Calculated properties

Q: What does rev-vdW-DF2 give for the surface reaction AlO(ads) → Al(ads) + O(ads) on Mo(110) (remark: the saddle has no imaginary mode on a rigid slab)?
A: The r(Al···O) of the scissile bond in the transition structure is 2.72 angstrom, the net QTAIM charge on the adsorbate in the transition state is -0.61 e and the ZPE correction to the forward barrier is -0.01 eV.

Task: estimate the rev-vdW-DF2 result for the surface reaction Al(C2H5)2(CH3O)_ads → Al(C2H5)2_ads + CH3O_ads on Al3Ta(110), Al termination.
Answer: r(Al···O) of the scissile bond in the transition structure 2.61 angstrom, magnitude of the imaginary frequency at the transition state in the rigid-slab approximation 39 cm-1, net QTAIM charge on the adsorbate in the transition state -1.02 e and ZPE correction to the forward barrier -0.03 eV

Q: What does rev-vdW-DF2 give for the reaction Al(hfac)* → Al* + hfac* on Rh(211) (hfac: hexafluoroacetylacetonate) (remark: a much lower path may exist)?
A: The r(Al···O) of the scissile bond in the transition structure is 2.40 angstrom, the magnitude of the imaginary frequency at the transition state in the rigid-slab approximation is 118 cm-1, the net QTAIM charge on the adsorbate in the transition state is 0.48 e and the ZPE correction to the forward barrier is -0.04 eV.

Task: estimate the rev-vdW-DF2 result for acac ligand loss from Al(C2H5)(acac)* to give Al(C2H5)* and acac* on IrAl(110) with Al/Ir termination (acac: acetylacetonate) (remark: the saddle has no imaginary mode on a rigid slab; the surface itself rearranges; a much lower path may exist).
Answer: r(Al···O) of the scissile bond in the transition structure 2.80 angstrom, net QTAIM charge on the adsorbate in the transition state -0.62 e and ZPE correction to the forward barrier -0.03 eV